Calculated properties

Crystal  System  Method  Remark  Result
InGaZnO4 quenched into the amorphous state at 3 K ps⁻¹  Zn atom (neighbours O at 1.90, 1.95, 2.03 and 2.05 Å; nearest metal In at 2.97 Å; 2.39 Å from the defect) at interstitial H (charge +1; as a hydroxyl; nearest metals Zn at 2.4 Å, Zn at 2.4 Å, In at 2.5 Å, Ga at 2.6 Å and Ga at 2.9 Å)  r2SCAN meta-GGA  such values missed their lab check; a learned potential made the glass; includes a lasting rearrangement of the glass  quadrupole coupling C_Q of ⁶⁷Zn -20.1 MHz; field-gradient asymmetry η 0.37
amorphous oxide with a metal composition of In:Ga:Zn = 1:1:4  Zn atom (bonded to 4 O; 3.70 Å from the defect) at an O vacancy (charge 0; the missing O was bonded to 4 Zn; nearest metals Zn at 1.5 Å, Zn at 1.8 Å, Zn at 1.9 Å, Zn at 3.2 Å and Zn at 3.3 Å)  HSE06 on r²SCAN geometries  such values missed their lab check; a learned potential made the glass; the sign means little, as η is near 1  quadrupole coupling C_Q of ⁶⁷Zn -14.2 MHz